{"formula": "ReAl6", "sg": "Cmcm", "case": "tin at the aluminum position (site 2 of 3), site fraction 1/24", "xc": "PET-MAD-S 1.6 (machine-learned potential)", "ΔE_sub [eV]": 1.00}
{"formula": "(100) ordered In0.8Ga0.2Bi surface", "sg": "I-4m2", "case": "slab thickness = 9.6 Å", "xc": "r2SCAN meta-GGA", "remark": "doubtful: it includes the strain energy of another functional's geometry", "surface energy σ [J/m^2]": 0.32}
{"formula": "(100) CeRuPO surface", "sg": "P4/nmm", "case": "slab thickness = 4.0 Å", "xc": "DFT (PBEsol)", "spin polarization near the Fermi level [%]": 32.54, "largest local spin magnetic moment μ_spin [μ_B]": 0.318}
{"formula": "HfTiV2O8", "sg": "P1", "xc": "DFT (PBEsol)", "avg. distance from Hf to its 6 NNs [Å]": 2.072}
{"formula": "barium antimonate", "sg": "P-31m", "case": "hafnium at the antimony position, site fraction 1/6", "xc": "DFT (PBE)", "total spin moment per cell [μ_B]": 1, "largest local spin magnetic moment μ_spin [μ_B]": 0.125}
{"formula": "(10-10) Hf2ZrCN2 surface", "sg": "P-3m1", "case": "slab thickness = 8.4 Å", "xc": "DFT (PBEsol)", "remark": "doubtful: it includes the strain energy of another functional's geometry", "surface energy σ [J/m^2]": 3.12}
{"formula": "delafossite copper indium oxide", "case": "cadmium at the copper position, site fraction 1/7", "xc": "DFT (PBE)", "calculated energy of the lowest unoccupied state relative to the highest occupied state [eV]": 0.000, "calculated largest gap near EF [eV]": 0.214}
{"formula": "In2S2Se", "sg": "C2", "xc": "DFT (PBE)", "softest optical mode frequency at q = 0 (negative if unstable) [cm-1]": 50.63}